When an individual Au atom on the (0001) surface of Ti is calculated with DFT (PBEsol) (remark: the program warned about an electronic state), the shortest distance to an Ti atom at the most stable adsorption site is 2.60 Å, the height above the topmost atom of the clean surface at the most stable adsorption site is 1.90 Å and the adatom local spin magnetic moment, magnitude, by Hirshfeld analysis at the energetically most favourable site is 0.01 μB.

When the recoil ejection of GeH from the surface of Ge(111), with one H on each top Ge atom (kick along the outward normal to the group GeH as a whole, which has 3 Ge-Ge bonds to the surface and whose Ge lies 1.55 Å below the highest atom, 1.25 nm² cell at 0 K) is calculated with r2SCAN meta-GGA (remark: this method missed its lab check on differences between elements' cohesive energies), the single-point removal energy of neutral GeH with no geometry optimization is 5.63 eV.